DFT results

DFT-PBEsol gives a neutral Si-site vacancy in GeSi₂O₆ [C2, No. 5] (36 atoms per supercell, pure elements as reference) (remark: doubtful) a defect formation energy of 15.55 eV.
PBE+D3(BJ) predicts that a neutral S vacancy (site 2 of 6) in Sn2S3Se [P3m1] (36-atom cell, from the pure elements) has a defect formation energy of 1.52 eV.
optB88-vdW gives a neutral Y-site vacancy in YSc₂InN₄ [R3m, No. 160] (32 atoms per supercell, pure elements as reference) (remark: doubtful: it includes the strain energy of another functional's geometry) a defect formation energy of 8.34 eV.
DFT (LDA) gives neutral antisite Pb on the Cd sublattice in PbCdTe₂ [R3̄m, No. 166] (28 atoms per supercell, pure elements as reference) a defect formation energy of -0.14 eV.